Relaxed structures from a DFT study of Se on As's site at the As core of the 30° Shockley partial in GaAs (F-43m)

They can include metastable forms and reference structures, such as a clean host or a free molecule. Learned potentials proposed many of the starting structures, and made any amorphous part.

The defect in the dipole's cell (As287Ga288Se, charge -1), relaxed in r2SCAN:
576
Lattice="21.4436 -19.6645 0.9696 20.3312 19.6645 -0.8532 0 0 16.0337" pbc="T T T"
As 12.497 9.404 -0.362
Ga 28.731 10.254 -0.281
As 17.191 6.128 -0.185
As 24.156 6.129 -0.151
Ga 19.513 6.94 -0.151
Ga 26.462 6.95 -0.203
As 19.493 9.395 -0.163
As 26.435 9.404 -0.205
Ga 14.831 10.214 -0.234
Ga 21.811 10.212 -0.155
As 14.858 12.675 -0.205
Ga 17.249 3.672 -0.119
Ga 24.219 3.675 -0.099
As 21.82 12.668 -0.118
Ga 17.19 13.487 -0.13
Ga 24.134 13.49 -0.142
As 24.173 15.945 -0.068
As 17.254 15.942 -0.044
Ga 19.586 16.775 -0.015
Ga 15.079 0.405 0.064
Ga 26.861 -2.858 0.235
As 12.781 -0.434 0.154
Ga 12.942 -2.883 0.284
As 31.644 -3.586 0.394
Ga 10.686 -6.135 0.491
Ga 31.625 -6.068 0.494
As 10.654 -3.679 0.528
As 8.39 -6.971 0.609
Ga 6.156 -2.899 0.742
Ga 34 -2.808 0.862
As 6.333 -0.44 0.891
Ga 4.043 0.418 0.957
As 41.213 -0.426 1.105
Ga 38.929 0.412 1.164
As 4.242 2.875 1.203
As 34.161 -0.365 1.281
Ga 6.596 3.677 1.273
As 6.645 6.14 1.362
Ga 34.489 3.748 1.507
As 34.528 6.19 1.536
Ga 8.988 6.928 1.551
Ga 11.33 10.253 1.615
As 11.393 2.789 1.687
As 32.19 2.997 1.675
As 13.681 6.115 1.723
Ga 29.91 7.006 1.672
As 29.892 9.445 1.696
Ga 13.716 3.649 1.802
Ga 27.68 3.683 1.849
As 27.624 6.139 1.791
Ga 16.009 6.937 1.805
As 16 9.397 1.784
As 22.966 9.392 1.846
Ga 18.326 10.211 1.839
Ga 25.275 10.211 1.81
As 25.272 12.661 1.849
As 18.431 2.856 1.906
As 25.383 2.857 1.909
Ga 20.742 3.67 1.917
As 20.681 6.123 1.861
Ga 22.993 6.939 1.853
As 18.344 12.669 1.876
Ga 20.666 13.49 1.895
As 23.221 -0.42 2.043
As 30.043 -0.408 1.953
Ga 18.564 0.405 2.041
Ga 25.52 0.404 2.006
As 20.72 15.946 1.979
Ga 23.041 16.782 1.962
As 16.269 -0.418 2.073
Ga 11.534 0.351 2.139
As 18.731 -16.789 2.211
Ga 21.045 -15.96 2.179
As 21.045 -3.686 2.186
Ga 16.394 -2.869 2.204
Ga 23.356 -2.871 2.189
As 21.109 -13.504 2.253
Ga 16.5 -12.668 2.312
Ga 23.43 -12.685 2.263
As 16.505 -10.219 2.334
As 23.453 -10.228 2.289
Ga 18.813 -9.405 2.29
Ga 25.778 -9.416 2.332
As 18.792 -6.954 2.271
As 25.77 -6.959 2.305
Ga 14.153 -6.145 2.342
Ga 21.103 -6.138 2.255
As 14.1 -3.696 2.291
As 28.053 -3.679 2.282
Ga 30.373 -2.821 2.319
Ga 11.872 -9.413 2.447
Ga 28.095 -6.136 2.376
Ga 32.168 0.656 2.376
As 30.452 -10.259 2.48
As 11.852 -6.966 2.467
As 32.795 -6.934 2.534
Ga 7.245 -6.18 2.642
Ga 9.53 -2.853 2.602
As 7.26 -3.743 2.719
Ga 35.137 -6.15 2.757
As 35.191 -3.692 2.844
Ga 37.548 -2.891 2.939
Ga 7.493 0.406 2.923
As 2.868 -0.416 2.951
Ga 0.574 0.417 3.016
As 37.786 -0.437 3.149
Ga 35.505 0.365 3.247
As 9.63 -0.55 3.301
As 7.754 2.85 3.289
As 35.617 2.854 3.46
Ga 10.136 3.585 3.605
As 10.157 6.073 3.592
Ga 33.378 7.001 3.554
As 12.494 9.404 3.648
Ga 31.084 3.851 3.689
As 31.051 6.266 3.68
Ga 12.486 6.927 3.698
Ga 28.737 10.224 3.727
As 14.933 2.836 3.839
As 28.842 2.863 3.841
As 17.191 6.125 3.823
Ga 26.464 6.948 3.802
As 19.49 9.393 3.845
As 26.433 9.397 3.802
Ga 14.826 10.218 3.776
As 14.849 12.682 3.806
As 21.916 2.852 3.93
Ga 17.246 3.67 3.889
Ga 24.218 3.67 3.907
As 24.159 6.123 3.855
Ga 19.511 6.938 3.857
Ga 21.808 10.21 3.853
As 21.815 12.666 3.89
Ga 17.182 13.489 3.882
Ga 24.128 13.489 3.867
As 24.167 15.944 3.946
As 19.758 -0.417 4.047
Ga 22.053 0.4 4.033
Ga 28.914 0.382 3.977
As 17.238 15.945 3.976
Ga 19.568 16.778 3.996
As 12.849 -0.44 4.149
As 26.629 -0.422 4.053
Ga 15.127 0.386 4.087
As 22.19 -16.785 4.173
Ga 17.579 -15.965 4.232
Ga 24.522 -15.96 4.185
As 17.574 -3.689 4.206
As 24.533 -3.693 4.216
Ga 19.874 -2.868 4.177
As 17.642 -13.506 4.298
As 24.589 -13.502 4.266
Ga 19.952 -12.685 4.264
Ga 26.924 -12.692 4.33
As 19.969 -10.229 4.291
Ga 15.348 -9.408 4.347
Ga 22.285 -9.412 4.289
As 15.326 -6.962 4.332
As 22.269 -6.957 4.268
Ga 17.629 -6.14 4.274
Ga 24.589 -6.146 4.293
Ga 12.948 -2.887 4.311
Ga 26.85 -2.866 4.251
As 13.044 -10.227 4.425
As 26.953 -10.227 4.35
As 29.299 -6.934 4.407
As 31.659 -3.584 4.399
Ga 29.287 -9.409 4.458
Ga 10.714 -6.206 4.519
Ga 31.63 -6.067 4.5
As 10.685 -3.779 4.54
As 8.4 -7.002 4.618
Ga 6.143 -2.878 4.747
Ga 34.039 -2.845 4.855
As 6.262 -0.413 4.89
Ga 32.252 0.652 4.86
Ga 3.995 0.424 4.99
As 41.167 -0.421 5.12
Ga 38.875 0.413 5.198
As 4.227 2.881 5.219
As 34.374 -0.431 5.276
Ga 6.581 3.689 5.281
As 6.638 6.148 5.379
Ga 34.51 3.754 5.482
As 34.535 6.193 5.537
As 32.227 2.977 5.638
Ga 8.984 6.929 5.557
Ga 11.328 10.254 5.623
As 11.376 2.765 5.685
As 13.675 6.101 5.728
Ga 29.904 7.004 5.714
As 29.894 9.437 5.72
Ga 13.71 3.63 5.801
Ga 27.67 3.682 5.828
As 27.618 6.137 5.8
Ga 16.004 6.929 5.81
As 15.996 9.39 5.789
Ga 18.323 10.204 5.846
Ga 25.272 10.2 5.818
As 30.241 -0.35 5.948
As 18.442 2.855 5.91
As 25.375 2.855 5.918
Ga 20.749 3.671 5.924
As 20.683 6.123 5.867
Ga 22.995 6.936 5.858
As 22.962 9.387 5.853
As 25.263 12.648 5.855
As 18.34 12.661 5.881
Ga 20.66 13.484 5.902
Ga 18.619 0.406 6.046
Ga 25.483 0.401 6.042
As 20.707 15.939 5.983
Ga 23.02 16.778 5.965
As 16.344 -0.428 6.071
As 23.195 -0.424 6.066
As 18.717 -16.787 6.222
Ga 21.034 -15.958 6.189
As 21.042 -3.688 6.197
Ga 16.423 -2.879 6.211
Ga 23.352 -2.874 6.199
Ga 11.617 0.334 6.152
As 21.104 -13.501 6.262
Ga 16.505 -12.667 6.317
Ga 23.426 -12.68 6.271
As 16.506 -10.219 6.342
As 23.452 -10.223 6.298
Ga 18.814 -9.405 6.299
Ga 25.779 -9.41 6.343
As 18.791 -6.954 6.281
As 25.777 -6.95 6.314
Ga 14.174 -6.169 6.349
Ga 21.101 -6.14 6.265
As 14.137 -3.722 6.286
As 28.075 -3.659 6.288
Ga 30.401 -2.784 6.318
Ga 28.105 -6.122 6.383
As 30.45 -10.258 6.49
Ga 11.891 -9.473 6.456
As 11.893 -7.048 6.466
As 32.79 -6.933 6.545
Ga 7.235 -6.205 6.637
Ga 9.549 -3.029 6.601
As 7.234 -3.768 6.717
Ga 35.131 -6.148 6.776
As 35.175 -3.688 6.879
Ga 7.335 0.412 6.949
Ga 37.526 -2.877 6.958
As 2.812 -0.42 6.956
Ga 0.543 0.422 7.017
As 9.518 -0.63 7.207
As 37.704 -0.416 7.197
Ga 35.41 0.446 7.332
As 7.754 2.838 7.292
As 35.597 2.906 7.482
Ga 10.149 3.581 7.611
As 10.155 6.069 7.597
Ga 33.38 6.974 7.572
Ga 31.084 3.726 7.677
As 31.072 6.176 7.68
Ga 12.486 6.924 7.701
As 12.493 9.401 7.653
Ga 28.728 10.227 7.734
As 14.947 2.843 7.839
As 28.812 2.883 7.84
As 17.195 6.128 7.829
Ga 26.46 6.938 7.813
As 26.43 9.389 7.811
Ga 14.827 10.211 7.782
As 14.853 12.673 7.811
Ga 28.997 0.439 7.913
As 21.918 2.851 7.942
Ga 17.258 3.674 7.891
Ga 24.22 3.671 7.918
As 24.154 6.123 7.865
Ga 19.515 6.939 7.864
As 19.49 9.393 7.854
Ga 21.806 10.207 7.861
As 21.808 12.662 7.898
Ga 17.184 13.485 7.887
Ga 24.12 13.48 7.871
As 24.143 15.934 7.947
As 26.696 -0.41 8.033
As 17.243 15.94 7.974
Ga 19.57 16.775 8.004
As 12.955 -0.463 8.099
As 19.755 -0.419 8.078
Ga 15.203 0.4 8.053
Ga 22.045 0.399 8.06
As 22.181 -16.782 8.182
Ga 17.577 -15.958 8.248
Ga 24.511 -15.95 8.193
As 17.58 -3.694 8.224
As 24.54 -3.685 8.224
Ga 19.878 -2.87 8.192
As 17.638 -13.5 8.311
As 24.583 -13.495 8.276
Ga 19.95 -12.682 8.276
Ga 26.919 -12.691 8.344
As 19.969 -10.225 8.301
Ga 22.285 -9.409 8.299
As 15.33 -6.972 8.35
As 22.271 -6.953 8.278
Ga 17.632 -6.146 8.289
Ga 24.592 -6.141 8.301
Ga 12.991 -2.918 8.293
Ga 26.859 -2.858 8.252
As 26.951 -10.227 8.362
Ga 15.347 -9.421 8.361
As 29.295 -6.935 8.417
As 31.644 -3.584 8.411
As 13.045 -10.251 8.453
Ga 29.285 -9.41 8.467
Ga 10.738 -6.308 8.489
Ga 31.624 -6.066 8.511
As 10.761 -3.902 8.493
As 8.397 -7.005 8.618
Ga 6.112 -2.898 8.742
Ga 34.001 -2.806 8.879
As 6.141 -0.428 8.899
Ga 3.901 0.439 8.994
As 41.185 -0.426 9.129
Ga 38.909 0.413 9.185
As 4.218 2.884 9.225
As 34.166 -0.364 9.299
Ga 6.588 3.671 9.29
As 6.639 6.134 9.389
Ga 34.49 3.747 9.53
As 34.528 6.189 9.566
Ga 8.985 6.921 9.565
Ga 11.328 10.251 9.631
As 11.429 2.799 9.683
As 32.19 2.996 9.694
As 13.69 6.125 9.732
Ga 29.909 6.996 9.691
As 29.895 9.433 9.714
As 9.574 -0.632 9.771
Ga 13.745 3.665 9.803
As 27.623 6.134 9.809
Ga 16.017 6.942 9.818
As 16.001 9.4 9.8
Ga 25.275 10.205 9.823
As 18.438 2.856 9.92
As 25.382 2.856 9.927
Ga 20.747 3.671 9.932
Ga 27.679 3.679 9.868
As 20.683 6.124 9.877
Ga 22.994 6.938 9.87
As 22.965 9.39 9.861
Ga 18.327 10.212 9.855
As 18.34 12.668 9.893
As 25.27 12.655 9.856
Ga 20.66 13.486 9.912
As 30.044 -0.407 9.971
Ga 11.768 0.377 10.042
Ga 25.519 0.403 10.029
As 20.706 15.942 9.996
Ga 23.021 16.776 9.976
As 16.313 -0.423 10.095
As 23.22 -0.42 10.071
Ga 18.597 0.407 10.069
As 18.722 -16.788 10.23
Ga 21.034 -15.955 10.199
As 21.046 -3.686 10.21
Ga 16.422 -2.875 10.223
Ga 23.357 -2.871 10.21
As 21.103 -13.5 10.272
Ga 16.5 -12.67 10.334
Ga 23.424 -12.68 10.283
As 23.449 -10.224 10.308
Ga 18.813 -9.406 10.312
As 18.793 -6.954 10.296
As 25.768 -6.956 10.324
Ga 21.103 -6.139 10.277
As 14.136 -3.717 10.302
As 28.052 -3.678 10.3
Ga 30.373 -2.82 10.337
As 16.505 -10.221 10.359
Ga 25.775 -9.414 10.354
Ga 14.17 -6.167 10.36
Ga 28.094 -6.135 10.394
Ga 9.569 -3.013 10.424
Ga 32.171 0.656 10.395
As 30.45 -10.263 10.497
Ga 11.888 -9.462 10.479
As 11.884 -7.031 10.495
As 32.793 -6.936 10.551
Ga 7.243 -6.192 10.639
As 7.256 -3.75 10.698
Ga 35.135 -6.151 10.775
Ga 7.492 0.387 10.801
As 35.189 -3.693 10.862
Ga 37.545 -2.892 10.96
As 2.799 -0.423 10.988
Ga 0.526 0.421 11.051
As 37.784 -0.439 11.177
Ga 35.504 0.364 11.271
As 7.803 2.811 11.283
As 35.616 2.852 11.483
Ga 10.177 3.579 11.612
As 10.166 6.067 11.602
Ga 33.378 7.004 11.59
Ga 31.085 3.852 11.709
As 31.051 6.267 11.701
Ga 12.494 6.929 11.709
As 12.496 9.405 11.663
Ga 28.739 10.228 11.738
As 17.194 6.128 11.839
Ga 26.465 6.95 11.819
As 26.435 9.401 11.817
Ga 14.828 10.219 11.792
As 14.849 12.683 11.823
As 14.938 2.852 11.851
As 21.915 2.854 11.95
As 28.842 2.864 11.86
Ga 17.256 3.674 11.903
Ga 24.217 3.671 11.926
As 24.159 6.125 11.872
Ga 19.515 6.94 11.874
As 19.493 9.395 11.862
Ga 21.811 10.212 11.87
As 21.819 12.667 11.904
Ga 17.183 13.488 11.902
Ga 24.133 13.489 11.876
As 24.174 15.944 11.947
Ga 28.915 0.383 11.997
As 17.238 15.944 11.995
Ga 19.569 16.776 12.019
As 12.835 -0.445 12.115
As 19.75 -0.415 12.089
As 26.631 -0.421 12.074
Ga 15.12 0.404 12.063
Ga 22.049 0.402 12.063
As 22.18 -16.782 12.193
Ga 24.513 -15.952 12.205
As 17.573 -3.686 12.239
As 24.534 -3.691 12.237
Ga 19.875 -2.867 12.203
Ga 17.576 -15.965 12.254
As 17.641 -13.506 12.321
As 24.584 -13.497 12.287
Ga 19.951 -12.685 12.286
As 19.968 -10.228 12.312
Ga 22.284 -9.411 12.31
As 22.269 -6.957 12.289
Ga 17.629 -6.138 12.3
Ga 24.589 -6.144 12.313
Ga 12.966 -2.898 12.292
Ga 26.85 -2.865 12.27
Ga 26.922 -12.696 12.353
As 26.953 -10.231 12.37
Ga 15.348 -9.406 12.374
As 15.325 -6.958 12.365
As 29.299 -6.937 12.424
As 31.659 -3.585 12.416
As 13.044 -10.222 12.476
Ga 29.287 -9.412 12.475
Ga 10.707 -6.192 12.484
Ga 31.629 -6.069 12.517
As 10.688 -3.745 12.463
As 8.398 -6.993 12.622
Ga 6.151 -2.884 12.737
As 6.313 -0.418 12.842
Ga 34.038 -2.847 12.873
Ga 32.253 0.651 12.879
Ga 4.023 0.42 12.957
As 41.163 -0.424 13.163
Ga 38.873 0.412 13.23
As 4.243 2.874 13.223
As 34.373 -0.433 13.298
Ga 6.609 3.652 13.285
As 6.65 6.122 13.388
Ga 34.51 3.753 13.504
As 34.537 6.193 13.565
Ga 8.99 6.921 13.57
Ga 11.329 10.252 13.64
As 11.406 2.8 13.71
As 32.227 2.976 13.657
As 13.684 6.12 13.744
Ga 29.905 7.017 13.732
As 29.891 9.455 13.739
Ga 13.733 3.658 13.82
Ga 27.671 3.689 13.846
As 27.62 6.145 13.818
Ga 16.013 6.938 13.827
As 16.002 9.397 13.807
Ga 25.278 10.211 13.834
As 18.433 2.857 13.931
As 25.376 2.858 13.936
Ga 20.745 3.67 13.943
As 20.683 6.124 13.885
Ga 22.996 6.94 13.876
As 22.968 9.393 13.87
Ga 18.329 10.21 13.863
As 18.349 12.666 13.898
As 25.272 12.663 13.867
Ga 20.671 13.488 13.919
Se 9.495 -0.596 14.011
As 30.242 -0.351 13.966
As 20.728 15.944 13.999
Ga 23.049 16.78 13.979
As 16.26 -0.413 14.103
As 23.196 -0.422 14.088
Ga 11.719 0.389 14.124
Ga 18.563 0.407 14.072
Ga 25.484 0.404 14.062
As 18.717 -16.789 14.242
Ga 21.035 -15.959 14.21
As 21.041 -3.687 14.22
Ga 16.399 -2.865 14.231
Ga 23.351 -2.872 14.22
As 21.105 -13.503 14.282
Ga 16.506 -12.665 14.338
Ga 23.426 -12.681 14.293
As 23.454 -10.224 14.317
Ga 18.814 -9.404 14.32
As 18.791 -6.953 14.304
As 25.778 -6.95 14.331
Ga 21.101 -6.139 14.286
As 14.105 -3.693 14.312
As 28.077 -3.66 14.305
Ga 30.402 -2.784 14.336
As 16.506 -10.217 14.366
Ga 25.78 -9.409 14.36
Ga 14.153 -6.145 14.37
Ga 28.107 -6.123 14.4
As 30.452 -10.264 14.504
Ga 11.87 -9.404 14.486
As 11.847 -6.954 14.5
Ga 9.551 -2.99 14.515
As 32.791 -6.935 14.562
Ga 7.245 -6.186 14.648
As 7.247 -3.74 14.716
Ga 35.131 -6.149 14.794
As 35.176 -3.69 14.897
Ga 7.432 0.416 14.919
Ga 37.528 -2.88 14.978
As 2.888 -0.42 14.966
Ga 0.596 0.417 15.035
As 37.703 -0.42 15.223
As 7.797 2.833 15.309
Ga 35.409 0.444 15.354
As 35.6 2.901 15.5
Ga 10.177 3.593 15.65
As 10.161 6.077 15.614
Ga 33.373 6.996 15.585
Ga 31.085 3.732 15.693
As 31.07 6.184 15.697
Ga 12.492 6.928 15.723
Ga 28.999 0.442 15.929
As 14.929 2.852 15.867
As 28.813 2.887 15.857
As 26.7 -0.409 16.048
As 21.915 2.854 15.96
As 19.733 -0.417 16.088
Ga 22.03 0.401 16.073
As 22.198 -16.785 16.195
Ga 24.529 -15.96 16.207
As 17.561 -3.686 16.24
As 24.543 -3.685 16.241
Ga 19.864 -2.868 16.208
Ga 17.58 -15.959 16.266
As 17.641 -13.502 16.329
As 24.592 -13.503 16.291
Ga 19.952 -12.683 16.294
As 19.972 -10.227 16.318
Ga 22.288 -9.409 16.317
As 22.274 -6.954 16.295
Ga 17.621 -6.138 16.304
Ga 24.594 -6.14 16.318
Ga 26.927 -12.698 16.352
As 26.954 -10.232 16.373
Ga 15.341 -9.407 16.377
As 15.315 -6.957 16.366
As 29.297 -6.938 16.433
As 13.033 -10.221 16.465
Ga 29.287 -9.413 16.481
